First-principles data

Q: What does vdW-DF give for Zr incorporated on the Nb sublattice in CsNbCl<sub>6</sub> [R-3m] (1 in 4)?
A: The net μ<sub>spin</sub> per cell is 0.974 μ_B and the largest single-site spin moment (m<sub>max</sub>) is 0.118 μ_B.